First-principles data

When the gas-phase protolysis Ir(hfac)(CO)2 + HCl → IrCl(CO)2 + Hhfac (Hhfac: hexafluoroacetylacetone (enol), hfac: hexafluoroacetylacetonate) is calculated with transition-state theory with Eckart tunneling on ωB97M-V//ωB97X-D3(BJ) (remark: this method missed its lab check on rates), the log10 of the rate constant in cm³ molecule⁻¹ s⁻¹ (100 °C, high-pressure limit) is -23.6, the log10 of the rate constant in cm³ molecule⁻¹ s⁻¹ (200 °C, high-pressure limit) is -21.3, the log10 of the rate constant in cm³ molecule⁻¹ s⁻¹ (300 °C, high-pressure limit) is -19.8 and the log10 of the rate constant in cm³ molecule⁻¹ s⁻¹ (400 °C, high-pressure limit) is -18.7. We ran DD-PBE0 on HSE06 geometries on Sc on Al's site next to Ti on Al's site in wurtzite AlN (space group P63mc) (charge -1, spin 1, about Cs symmetry, nucleus: Ti with 4 N at 2.03 to 2.22 Å, part of the defect and with the most spin) (remark: transition-metal guests' couplings missed their lab check; much of the isotropic part may be the PAW potential's error; the orbital term is left out, and may be large) and found that its isotropic ⁴⁷Ti hyperfine coupling a is 23.3 MHz.